First-principles data

AbC BaC-stacked ZrSSe on ZrSe2, with ZrSSe ordered S-Zr-Se from the bottom, stacking written from the bottom layer up, anion sites capitalized, lattice mismatch fully accommodated by strain by HSE06 on r2SCAN+rVV10 geometries (remark: not checked against measurements) => calculated bandgap 1.08 eV
antipolar orthorhombic (Pbca) ZrO2 doped with 12.5 cat.% La, charge-compensated by oxygen vacancies on 3.12% of the O sites, epitaxially strained to the (111) plane of the polar phase at +2% biaxial strain, in its own lowest-energy orientation, single Zr28La4O62 SQS by DFT-r2SCAN (remark: not checked against measurements) => calculated bandgap (counting any defect levels) 3.98 eV